HgIn2Te3Se in Cm; PET-OMAD-S (machine-learned potential); arithmetic mean of the Voigt and Reuss shear moduli: 15.07 GPa; VRH-averaged elastic modulus E: 38.22 GPa; highest zone-center phonon frequency of the computed cell: 190.4 cm^-1; ΔE_mix vs. P-42m HgIn2Se4 and P-42m HgIn2Te4: 4.072 meV atom⁻¹; Poisson's ratio (Voigt–Reuss–Hill average): 0.268; polycrystalline longitudinal elastic wave velocity vl: 2.732 km s⁻¹
Br5ClCs2Li4 in I-42m; PET-OMAD-S (machine-learned potential); arithmetic mean of the Voigt and Reuss shear moduli: 8.38 GPa; VRH-averaged elastic modulus E: 21.94 GPa; highest zone-center phonon frequency of the computed cell: 372.4 cm^-1; ΔE_mix vs. P-4m2 CsLi2Br3 and P-4m2 CsLi2Cl3: -4.263 meV atom⁻¹; Poisson's ratio (Voigt–Reuss–Hill average): 0.310; polycrystalline longitudinal elastic wave velocity vl: 2.911 km s⁻¹
Mg6O7Zn in I4/mmm; rigid-ion Morse (force field); arithmetic mean of the Voigt and Reuss shear moduli: 102.4 GPa; VRH-averaged elastic modulus E: 256.0 GPa; C11: 309.8 GPa; C12: 94.79 GPa; C13: 107.5 GPa; C33: 299.3 GPa
RhRuZr2 in Fm-3m; PET-OMAD-S (machine-learned potential); arithmetic mean of the Voigt and Reuss shear moduli: 45.36 GPa; VRH-averaged elastic modulus E: 125.3 GPa; C11: 223.1 GPa; C12: 151.4 GPa; C44: 53.10 GPa; Poisson's ratio (Voigt–Reuss–Hill average): 0.381